HISS run on an O vacancy near the interface of amorphous Al2O3 on ZnO(11-20), 4.2 Å into the amorphous Al2O3 from interface 2, at a site bonded to 3 Al (remark: one site in one model; shallow levels aren't counted; a lower structure may be missing) finished: lowest-energy charge state over the entire ZnO bandgap = 2 e